Calculated properties

crystal & system & functional & remark & quadrupole coupling C_Q of ⁶⁷Zn [MHz] \\
\hline
amorphous InGaZnO$_4$ (a-InGaZnO$_4$) & Zn atom (bonded to 4 O; 3.81 Å from the defect) at interstitial H (charge -1; as H on metal; nearest metals Zn at 1.7 Å, Zn at 1.7 Å, Ga at 2.8 Å, Zn at 3.4 Å and Ga at 3.5 Å) & HSE06 on r²SCAN geometries & such values missed their lab check; a learned potential made the glass; usually not the lowest form at this charge; includes a lasting rearrangement of the glass & -18.6 \\